MACE-MPA-0 (machine-learned potential) run on Ag₂GeO₂ [No. 15] finished: formation energy per atom = -0.6 eV/atom